First-principles data

At the PBE+D3+SOC level, Te-I ((0001)-plane biaxial strain: -1%) shows an energy relative to the unstrained structure of 1.090 meV per atom and a mean biaxial stress (tension positive) of -0.508 GPa.

According to DFT-PBE, ordered Ga₀.₇₅Al₀.₂₅P₀.₅As₀.₅ [No. 38] (uniaxial [010] strain of -1.2%) has an energy relative to the unstrained structure of 1.302 meV per atom and an axial stress under uniaxial loading (tensile positive) of -1.440 GPa.

According to DFT (LDA), Ge₂SbAlTe₅ [No. 156] ((0001)-plane biaxial strain: -2%) has an energy relative to the unstrained structure of 6.741 meV per atom and a mean biaxial stress (tension positive) of -2.032 GPa.

At the DFT-PBE level, ordered In₀.₇₅Ga₀.₂₅As₀.₅Sb₀.₅ [No. 160] (uniaxial [112̄0] strain of -0.5%) shows an energy relative to the unstrained structure of 0.124 meV per atom and an axial stress under uniaxial loading (tensile positive) of -0.271 GPa.

At the DFT-PBE level, ordered In₀.₈Ga₀.₂P₀.₄As₀.₆ [No. 44] ((100)-plane biaxial strain: +2%) shows an energy relative to the unstrained structure of 7.344 meV per atom and a mean biaxial stress (tension positive) of 2.152 GPa.

According to rigid-ion Morse (force field), LiNbO3-type ZnTiO₃ [No. 161] (+1.5% axial strain along [11̄00] at fixed cross-section) has an energy relative to the unstrained structure of 2.441 meV per atom and an axial stress under uniaxial loading (tensile positive) of 5.048 GPa.

According to DFT-PBEsol, Zn2Te3O8 [C2/c] (+3% biaxial strain in the (001) plane, other dimensions held) has an energy relative to the unstrained structure of 8.822 meV per atom and a mean biaxial stress (tension positive) of 3.233 GPa.

According to PET-OMat-S (machine-learned potential), FeCo₃Ni₃Ge (iron cobalt nickel germanide) [No. 99] (uniaxial [100] strain of -1.2%) has an energy relative to the unstrained structure of 0.618 meV per atom and an axial stress under uniaxial loading (tensile positive) of -1.464 GPa.

According to rSCAN, ordered Sn₀.₅Si₀.₅C [No. 115] ((110)-plane biaxial strain: +3%) has an energy relative to the unstrained structure of 21.78 meV per atom and a mean biaxial stress (tension positive) of 8.807 GPa.

At the DFT-PBEsol level, PtNi₃Al₄ intermetallic [No. 123] ((001)-plane biaxial strain: +2.4%) (remark: doubtful: it includes the strain energy of another functional's geometry) shows an energy relative to the unstrained structure of 6.708 meV per atom.

At the PET-OMat-S (machine-learned potential) level, Mo₅B₆ (molybdenum boride) [No. 65] ((010)-plane biaxial strain: +1%) shows an energy relative to the unstrained structure of 2.876 meV per atom and a mean biaxial stress (tension positive) of 4.838 GPa.

According to CHGNet 0.3.0 (machine-learned potential), Ti₂Ta₂NbVC₆ [No. 38] (uniaxial [001] strain of -1.5%) has an energy relative to the unstrained structure of 1.849 meV per atom and an axial stress under uniaxial loading (tensile positive) of -3.873 GPa.

According to DFT-r2SCAN, rock-salt LaAs [No. 225] ((001)-plane biaxial strain: -1.2%) has an energy relative to the unstrained structure of 5.085 meV per atom and a mean biaxial stress (tension positive) of -2.272 GPa.

At the PET-MAD-S 1.6 (machine-learned potential) level, matlockite-type SrFCl [No. 129] (uniaxial [100] strain of +3%) shows an energy relative to the unstrained structure of 3.487 meV per atom and an axial stress under uniaxial loading (tensile positive) of 1.885 GPa.

According to DFT-PBEsol, rhombohedral Sb [No. 166] (uniaxial [0001] strain of +2.4%) has an energy relative to the unstrained structure of 2.286 meV per atom and an axial stress under uniaxial loading (tensile positive) of 0.982 GPa.

At the PET-OMat-S+D3(BJ) (machine-learned potential) level, ordered Ta₁.₅Nb₀.₅Se₈I [No. 22] (uniaxial [001] strain of -1%) shows an energy relative to the unstrained structure of 0.530 meV per atom and an axial stress under uniaxial loading (tensile positive) of -0.664 GPa.

According to SevenNet-0 (machine-learned potential), MnS [R-3m] (-1.2% biaxial strain in the (0001) plane) has an energy relative to the unstrained structure of 1.700 meV per atom and a mean biaxial stress (tension positive) of -1.365 GPa.

At the PBE+D3(BJ) level, Zn2NCl [P3m1] (+2% biaxial strain in the (0001) plane, other dimensions held) shows an energy relative to the unstrained structure of 7.605 meV per atom and a mean biaxial stress (tension positive) of 3.608 GPa.

According to DFT-PBEsol, CuPt-ordered In₀.₅Ga₀.₅Sb (ε_biax = +1.5% in the (0001) plane, all other strains zero) has an energy relative to the unstrained structure of 4.546 meV per atom and a mean biaxial stress (tension positive) of 1.537 GPa.

According to PET-OMat-S (machine-learned potential), Mo₂IrCo intermetallic [No. 156] ((0001)-plane biaxial strain: +0.5%) has an energy relative to the unstrained structure of 1.002 meV per atom and a mean biaxial stress (tension positive) of 2.229 GPa.

At the MACE-MPA-0 (machine-learned potential) level, TaNbVN₃ (tantalum niobium vanadium nitride) [No. 6] ((100)-plane biaxial strain: +1.2%) shows an energy relative to the unstrained structure of 5.524 meV per atom and a mean biaxial stress (tension positive) of 7.099 GPa.

At the PET-OMAD-S (machine-learned potential) level, InGa₃Al₂As₆ (indium gallium aluminum arsenide) [No. 156] ((112̄0)-plane biaxial strain: -1%) shows an energy relative to the unstrained structure of 1.873 meV per atom and a mean biaxial stress (tension positive) of -1.262 GPa.

At the SevenNet-0 (machine-learned potential) level, Ga₆AsN₅ [No. 157] ((0001)-plane biaxial strain: -0.8%) shows an energy relative to the unstrained structure of 1.020 meV per atom and a mean biaxial stress (tension positive) of -1.523 GPa.

According to DFT-PBE, TeSe₂ [No. 96] ((110)-plane biaxial strain: -1%) has an energy relative to the unstrained structure of 1.241 meV per atom and a mean biaxial stress (tension positive) of -0.427 GPa.

According to PET-MAD-S 1.6 (machine-learned potential), baddeleyite TiO₂ (ε_biax = +3% in the (100) plane, all other strains zero) has an energy relative to the unstrained structure of 7.563 meV per atom and a mean biaxial stress (tension positive) of 2.967 GPa.

According to Stillinger-Weber (force field), ordered Cd₀.₂Zn₀.₈S [No. 160] ((0001)-plane biaxial strain: -2.4%) has an energy relative to the unstrained structure of 8.330 meV per atom and a mean biaxial stress (tension positive) of -2.667 GPa.

At the PBE+D3(BJ) level, ordered NbW₀.₅Mo₀.₅Se₄ [No. 25] (uniaxial [001] strain of -0.75%) shows an energy relative to the unstrained structure of 0.580 meV per atom and an axial stress under uniaxial loading (tensile positive) of -1.176 GPa.

At the EAM (force field) level, PdAu3 [C2/m] (+0.8% biaxial strain in the (100) plane) shows an energy relative to the unstrained structure of 1.325 meV per atom and a mean biaxial stress (tension positive) of 1.595 GPa.

According to DFT-PBEsol, WSiC₂ [No. 156] ((0001)-plane biaxial strain: -1%) has an energy relative to the unstrained structure of 3.298 meV per atom and a mean biaxial stress (tension positive) of -4.686 GPa.

At the DFT-PBEsol level, Li₁₂Au₄SO₁₁ [No. 38] (uniaxial [010] strain of +1.5%) shows an energy relative to the unstrained structure of 0.730 meV per atom and an axial stress under uniaxial loading (tensile positive) of 1.421 GPa.

At the PET-OMat-S (machine-learned potential) level, ordered In₀.₂₅Ga₀.₇₅As₀.₅Sb₀.₅ [No. 6] ((001)-plane biaxial strain: -3%) shows an energy relative to the unstrained structure of 16.57 meV per atom and a mean biaxial stress (tension positive) of -3.182 GPa.

At the MACE-MPA-0 (machine-learned potential) level, ScAl₃O₆ (scandium aluminum oxide) [No. 146] ((0001)-plane biaxial strain: -1%) shows an energy relative to the unstrained structure of 2.851 meV per atom and a mean biaxial stress (tension positive) of -4.919 GPa.